Simulation summary

At the r²SCAN-D4//ωB97X-D3(BJ) level, gaseous Ru(MeCp)2 (name: bis(methylcyclopentadienyl)ruthenium) (remark: an electronic state is unsure) shows a vertical ionization energy of 7.03 eV.
According to LDA, monoclinic ZrO2, space group P21/c, with Y on 3.12% and Nb on 3.12% of cation sites (stress-free, one quasi-random Zr30YNbO64 cell) has a mean static permittivity (at fixed strain) of 19.8, a lowest principal static permittivity (at fixed strain) of 16.1, a middle principal static permittivity (at fixed strain) of 20.7 and a highest principal static permittivity (at fixed strain) of 22.7.
At the PBE0-D3(BJ)//ωB97X-D3(BJ) level, the gas-phase oxidative insertion of Ru(tmm)(CO)2 into NH3 to form RuH(NH2)(tmm)(CO)2 (tmm: trimethylenemethane) (remark: the same calculation in ωB97M-V missed its lab check on activation energies) shows an activation enthalpy at 298 K (from separated reactants, singlet path) of 88.8 kJ/mol.
According to ωB97X-D3(BJ), gaseous c-C3F6 (name: hexafluorocyclopropane) has a zero-point energy of 0.943 eV.
According to r²SCAN ΔSCF on r²SCAN+rVV10 geometries, an N atom (in C6H18HfN3; bonded to 2 C and Hf; one of 3 alike) of the adsorbed product of the step O-H* + Hf(NMe2)4 → O-Hf(NMe2)3* + HNMe2 on O-terminated TiN(111) (1 ML of O on the sites of the next N layer, with H on one third of the O atoms) (coverage 1.08 per nm²) (remark: not checked against measurements; an idealized termination; the product may have lower forms) has an initial-state part of the N 1s shift (relative to N bonded to 2 C and Hf in gaseous Hf(NMe2)4, after adding the adsorbate-free surface's work function) of 0.37 eV.
At the DLPNO-CCSD(T)/CBS//B3LYP-D4 plus ωB97M-V/SMD solvation level, the transformation of CH3C(O)OOH plus Si(GeH3)2(SiH3)(SiH2OH) into CH3COOH plus Si(GeH3)2(SiH3)(OSiH2OH) under aqueous conditions (undissociated molecules at 1 mol/L in pure water, no explicit solvent) (remark: checked against only a few measurements) shows a Gibbs energy of reaction at 25 °C of -510.6 kJ/mol.
According to HSE06 + Boltzmann transport with a constant mean free path, rhombohedral Pd2Y3 (R-3, no. 148) (r2SCAN structure) (remark: not checked against measurements; a lower, magnetic state may exist) has a transverse orbital magnetoresistance Δρ/ρ (averaged over three axes, with field times mean free path at 100 T nm) of 4.8 %, a transverse orbital magnetoresistance Δρ/ρ (averaged over three axes, with field times mean free path at 1000 T nm) of 99 %, a longitudinal orbital magnetoresistance Δρ/ρ (averaged over three axes, with field times mean free path at 100 T nm) of 2.9 % and a longitudinal orbital magnetoresistance Δρ/ρ (averaged over three axes, with field times mean free path at 1000 T nm) of 49 %.
According to optB88-vdW//rev-vdW-DF2, the reaction Cu(acac)* + O* → Cu* + CH3C(O)2CHC(CH3)O* on Cu(111) (acac: acetylacetonate) (remark: the same calculation in rev-vdW-DF2 missed its lab check; the saddle is only one stage's, and another may be higher; DFT didn't follow the whole path) has an activation barrier from the separately adsorbed reactants of 1.18 eV.
According to PBEsol on HSE06 geometries, a Sn substitutional on Hf complexed with the H interstitial in monoclinic HfO2 (charge 0, spin 1/2, about C1 symmetry, nucleus: H with 1 O at 0.97 Å and 1 Hf at 2.38 Å, part of the defect, 2.67 Å from the atom with the most spin) (remark: this charge is never the stable one) has an isotropic ¹H hyperfine coupling a of -2.56 MHz, an axial ¹H hyperfine coupling b (A∥ = a + 2b) of 3.22 MHz and a net spin on the atom (in its Voronoi cell) of 0.004 electrons.
At the one-shot HSE06 on r²SCAN+rVV10 orbitals and geometries level, a free-standing (-101) slab of monoclinic (P21/c) ZrO2 with 8 cation layers (with 3 H2O taken up on each face per 35 Å² cell) (remark: not checked against measurements; sensitive to the arrangement of H; the k-mesh can miss a band edge) shows an electron affinity (from the bulk band edge, mean of both faces) of 1.82 eV.
At the r2SCAN level, a P substitutional on C complexed with the N interstitial in 4H-CSi (4H polytype, charge 0, C1 symmetry, local vibrational mode: the highest of 2 found about its light atoms, an asymmetric C-N-Si stretch) shows a share of the mode's kinetic energy (on the defect's N) of 0.65, a share of the mode's kinetic energy (on a C 1.43 Å from the defect's N) of 0.27, a share of the mode's kinetic energy (on a Si 1.64 Å from the defect's N) of 0.06 and an angle of the motion from the c axis (for the defect's N) of 70 degrees.
At the ωB97M-V//ωB97X-D3(BJ) level, the gas-phase dissociation Pt(CO)2(CNMe)⁻ → Pt(CO)2⁻ + CNMe (CNMe: methyl isocyanide) (remark: not checked against measurements) shows a dissociation energy at 0 K of 0.93 eV.